{"formula": "reaction Ru(C2H5)Cp(CO)2* + O* → Ru(C2H5)(CO)2* + cyclo[CH(O)CHCHCHCH]* on Ru(10-15)", "xc": "optB88-vdW//rev-vdW-DF2", "remark": "the same calculation in rev-vdW-DF2 missed its lab check; the saddle is only one stage's, and another may be higher; DFT didn't follow the whole path; the saddle is mainly another motion than the bond's breaking", "reaction barrier referenced to the separately adsorbed reactants [eV]": 1.90}